Simulation summary

When Mg–VO pair (threefold O site) in polar-phase HfO2 for Δμ(O) = −3.9 eV is calculated with VASP (PBEsol, Makov-Payne) (remark: Fermi level 2 eV below the conduction edge), the E_form is 2.00 eV.
We ran VASP (HSE06 single points, Freysoldt) on three-coordinated O vacancy next to the Mg dopant in ZrO2 (Δμ(O) = −4.5 eV) (remark: Fermi level 2 eV below the conduction edge) and found that its E_form is 1.92 eV.
We ran VASP (PBEsol, Makov-Payne) on fourfold O beside Nb and Ga in Y2O3 at Δμ(O) = −3 eV (remark: Fermi level 2 eV below the conduction edge) and found that its E_form is 0.0620 eV.